- YRhPdIn (No. 216), Au-for-Rh substitution (Au_Rh), on 1 of 8 sublattice sites: HSE06 hybrid DFT density of states within about 0.4 eV of the Fermi energy 0.507 states/eV per atom
- aluminum monotelluride (No. 225): DFT (PBEsol) density of states within about 0.4 eV of the Fermi energy 0.416 states/eV per atom
- TiV2C2 (No. 71), N-for-C substitution (N_C), 25% N substitution: r2SCAN meta-GGA density of states within about 0.4 eV of the Fermi energy 0.423 states/eV per atom
- Ta2W3MoN6 (P3m1), neutral N vacancy (next to 3 Mo and 1 W), 48-atom cell: WC density of states within about 0.4 eV of the Fermi energy 0.577 states/eV per atom
- silver indium diselenide (No. 166), Zn-for-In substitution (Zn_In), on 1 of 7 sublattice sites: sX-LDA density of states within about 0.4 eV of the Fermi energy 0.342 states/eV per atom
- La3Au2Ag3 (No. 189), neutral O at an interstitial site (O_i), 24-site supercell: HSE06 hybrid DFT density of states within about 0.4 eV of the Fermi energy 0.576 states/eV per atom
- La2Ir3PdAl4 (No. 115): DFT (PBEsol) density of states within about 0.4 eV of the Fermi energy 0.640 states/eV per atom
- Ti2Te (I4/mmm), neutral H interstitial, 27-atom cell: r²SCAN+SOC density of states within about 0.4 eV of the Fermi energy 0.788 states/eV per atom
- PbCd3SnTe5 (Cm): r2SCAN meta-GGA density of states within about 0.4 eV of the Fermi energy 0.162 states/eV per atom
- Ta3MoZn8 (P3m1), Cu substituting for Zn (site 1 of 4), 1 in 24: r²SCAN+SOC density of states within about 0.4 eV of the Fermi energy 0.384 states/eV per atom
- TiMn2Sb (Fm-3m), Bi substituting for Sb, 1 in 8: DFT (PBEsol) density of states within about 0.4 eV of the Fermi energy 0.822 states/eV per atom, spin polarization around the Fermi energy -49.15 %, net spin magnetization integrated over the cell 7.446 μB, maximum local spin moment 0.627 μB
- Mg2FeRh4Ge (No. 123), neutral Fe-on-Mg antisite defect (Fe_Mg) (site 2 of 2), 32-site supercell: r²SCAN+rVV10 density of states within about 0.4 eV of the Fermi energy 0.253 states/eV per atom, spin polarization around the Fermi energy -16.50 %, net spin magnetization integrated over the cell 23.25 μB, maximum local spin moment 3.542 μB
- L12 TiPd3, Sc-for-Ti substitution (Sc_Ti), on 1 of 8 sublattice sites: r²SCAN+rVV10 (remark: doubtful: the k-mesh, or the interpolation on it, may be too coarse) density of states within about 0.4 eV of the Fermi energy 0.257 states/eV per atom
- AgCu7 (No. 65): DFT-LDA density of states within about 0.4 eV of the Fermi energy 0.288 states/eV per atom
- CaPt3Al2 (No. 191), neutral interstitial Ca (Ca_i), 36-site supercell: DFT (PBEsol) density of states within about 0.4 eV of the Fermi energy 0.286 states/eV per atom
- RuPt4Cu2Al (No. 123), neutral Cu-site vacancy (V_Cu) (next to 8 Pt and 4 Ru), 32-site supercell: SOGGA density of states within about 0.4 eV of the Fermi energy 0.974 states/eV per atom